Crystal; Symmetry; System; Functional; Remark; Result
β-Si₃N₄; -; interstitial Ag atom, net spin moment: 1 μB for charge 0, 0 μB for charge -1; r²SCAN; such barriers missed their lab check, and real ones can be far lower; "height of the crossing point above the initial-state minimum in the configuration coordinate diagram, electron capture at q = 0 0.02 eV; activation barrier for capture of an electron at charge 0, Marcus model 0.01 eV"
zinc-blende SiGe; F4̄3m; Cd at the Si position, alloy with ordered site occupancy, spin-only moment 1 μ_B at charge state -1, 0 μ_B at charge state -2; r²SCAN; "less sure for a partly filled level; the carrier changes its orbital on the way; such barriers missed their lab check, and real ones can be far lower"; "height of the crossing point above the initial-state minimum in the configuration coordinate diagram, electron capture at q = -1 0.25 eV; activation barrier for capture of an electron at charge -1, Marcus model 0.52 eV; Marcus barrier for valence-band hole capture by the -2 charge state 0.80 eV"
monoclinic HfO2; P21/c; Cu on Hf's site, net spin 2 μB at charge -1 and 1 μB at charge -2, in a metastable form at charge -2; r²SCAN; "the spin is unsure; from an extrapolated curve; such barriers missed their lab check, and real ones can be far lower"; height of the crossing point above the initial-state minimum in the configuration coordinate diagram, electron capture at q = -1 1.44 eV
4H-SiC; P63mc; Be on C's site, on the quasi-cubic site of C, net spin 0 μB at charge +4 and 1 μB at charge +3; HISS; "it has rearranged away from the named sites; an unsure charge correction; from an extrapolated curve; such barriers missed their lab check, and real ones can be far lower"; height of the crossing point above the initial-state minimum in the configuration coordinate diagram, electron capture at q = +4 2.31 eV
GaN; -; vacancy on the Ga sublattice, total magnetization (μB): 0 for q = +1, 1 for q = 0, metastable minimum for q = 0; DD-r2SCAN; "the spin is unsure; may be a broken-symmetry spin state; from an extrapolated curve; such barriers missed their lab check, and real ones can be far lower"; classical hole capture barrier at charge 0 from the configuration coordinate diagram 0.07 eV
hexagonal La₂O₃; -; vacancy on the La sublattice, net spin moment: 1 μB for charge -2, 0 μB for charge -3; HSE06; "one charge is never the lowest (negative U); the host also self-traps holes; from an extrapolated curve; such barriers missed their lab check, and real ones can be far lower"; "classical hole capture barrier at charge -3 from the configuration coordinate diagram 0.01 eV; Marcus barrier for valence-band hole capture by the -3 charge state 0.03 eV"
monoclinic ZrO₂; P2₁/c; S at the O position, at the O site with 3 Zr neighbors (average distance 2.09 Å), spin moment 0 μB in the +6 charge state and 1 μB in the +5 charge state, with the +6 charge state in a metastable structure; HSE06; "it has rearranged away from the named sites; one charge is never the lowest (negative U); an unsure charge correction; one vibration describes it poorly; the host also self-traps holes; such barriers missed their lab check, and real ones can be far lower"; "classical hole capture barrier at charge +5 from the configuration coordinate diagram 0.49 eV; Marcus barrier for valence-band hole capture by the +5 charge state 0.02 eV"
Si; -; Zn–Fe complex (Zn_Si–Feᵢ), net spin moment: 4 μB for charge 0, 3 μB for charge -1; DD-r2SCAN; "from an extrapolated curve; such barriers missed their lab check, and real ones can be far lower"; "height of the crossing point above the initial-state minimum in the configuration coordinate diagram, electron capture at q = 0 0.36 eV; classical hole capture barrier at charge -1 from the configuration coordinate diagram 2.32 eV"
zinc-blende GaAs; F-43m; Si on Ga's site next to a vacancy of As, net spin 1 μB at charge +1 and 0 μB at charge 0; r²SCAN; "one charge is never the lowest (negative U); from an extrapolated curve; such barriers missed their lab check, and real ones can be far lower"; height of the crossing point above the initial-state minimum in the configuration coordinate diagram, electron capture at q = +1 0.22 eV
zircon-type HfSiO₄; -; Al at the Si position, net spin moment: 1 μB for charge 0, 0 μB for charge -1; DD-r2SCAN; "the same atoms are lower as another defect; the carrier changes its orbital on the way; from an extrapolated curve; such barriers missed their lab check, and real ones can be far lower"; classical hole capture barrier at charge -1 from the configuration coordinate diagram 0.00 eV
α-quartz SiO2; P3221; Os on Si's site, net spin 2 μB at charge +2 and 1 μB at charge +1; HISS; "the spin is unsure; such barriers missed their lab check, and real ones can be far lower"; "classical hole capture barrier at charge +1 from the configuration coordinate diagram 0.00 eV; Marcus barrier for valence-band hole capture by the +1 charge state 0.00 eV"
ZnGaInO₄; P2/m; indium–oxygen divacancy (V_In–V_O), ordered-cation model, In site coordinated by 6 O at 2.19 Å on average and O site by 3 In and 1 Zn at 2.12 Å on average, total magnetization 1 μB (q = 0) and 0 μB (q = -1); HSE06; such barriers missed their lab check, and real ones can be far lower; height of the crossing point above the initial-state minimum in the configuration coordinate diagram, electron capture at q = 0 0.09 eV
AlN; -; C at the N position, net spin moment: 0 μB for charge +3, 1 μB for charge +2; HSE06; "one charge is never the lowest (negative U); the spin is unsure; such barriers missed their lab check, and real ones can be far lower"; "classical hole capture barrier at charge +2 from the configuration coordinate diagram 0.15 eV; Marcus barrier for valence-band hole capture by the +2 charge state 0.14 eV"
Ge; -; substitutional Fe atom, net spin moment: 5 μB for charge -1, 4 μB for charge -2; DD-r2SCAN; such barriers missed their lab check, and real ones can be far lower; "height of the crossing point above the initial-state minimum in the configuration coordinate diagram, electron capture at q = -1 0.01 eV; activation barrier for capture of an electron at charge -1, Marcus model 0.01 eV; classical hole capture barrier at charge -2 from the configuration coordinate diagram 2.00 eV; Marcus barrier for valence-band hole capture by the -2 charge state 1.76 eV"
beta-Ga₂O₃; -; Te at the O position, on O bonded to 3 Ga at 1.91 Å on average, magnetization 0 μB per cell at charge +4 and 1 μB per cell at charge +3; HSE06; "the same atoms are lower as another defect; a lower electronic state was found; one charge is never the lowest (negative U); one vibration describes it poorly; from an extrapolated curve; such barriers missed their lab check, and real ones can be far lower"; "height of the crossing point above the initial-state minimum in the configuration coordinate diagram, electron capture at q = +4 0.03 eV; activation barrier for capture of an electron at charge +4, Marcus model 0.02 eV"
α-Al₂O₃; R3̄c; Cd at the Al position, net spin moment: 2 μB for charge +1, 1 μB for charge 0; HISS; such barriers missed their lab check, and real ones can be far lower; "classical hole capture barrier at charge 0 from the configuration coordinate diagram 0.02 eV; Marcus barrier for valence-band hole capture by the 0 charge state 0.01 eV"
cubic diamond (C); -; interstitial H atom, net spin moment: 0 μB for charge +1, 1 μB for charge 0; HSE06; "from an extrapolated curve; such barriers missed their lab check, and real ones can be far lower"; height of the crossing point above the initial-state minimum in the configuration coordinate diagram, electron capture at q = +1 0.62 eV
ZrHfO₄; Pc; Pt at the Hf position, total magnetization (μB): 0 for q = -2, 1 for q = -3, metastable minimum for q = -2; r²SCAN; "it has rearranged away from the named sites; one charge is never the lowest (negative U); the carrier changes its orbital on the way; the host also self-traps holes; such barriers missed their lab check, and real ones can be far lower"; "classical hole capture barrier at charge -3 from the configuration coordinate diagram 0.91 eV; Marcus barrier for valence-band hole capture by the -3 charge state 0.45 eV"